First-principles data

Calculations on the (100) surface of FeCoPt (Imm2) (t_film = 3.9 Å) with DFT-PBEsol yield a density of states within about 0.2 eV of the Fermi energy of 1.254 states/eV per atom, a DOS spin polarization near E_F of -67.35 % and a largest on-site spin moment of 2.987 Bohr magnetons.

With RPBE, we obtain for the (11-20) surface of LiIr (P-6m2) (t_film = 7.9 Å) a density of states within about 0.2 eV of the Fermi energy of 0.787 states/eV per atom.

With DFT-PBEsol, we obtain for a thin film exposing the (10-10) face of molybdenum monocarbide (~8 Å thick, outermost C replaced by As) a density of states within about 0.2 eV of the Fermi energy of 0.720 states/eV per atom.

With DFT-PBEsol, we obtain for the (11-20) surface of CoNiAl (P3m1) (5.2 Å film) a density of states within about 0.2 eV of the Fermi energy of 1.103 states/eV per atom, a DOS spin polarization near E_F of -58.17 % and a largest on-site spin moment of 1.508 Bohr magnetons.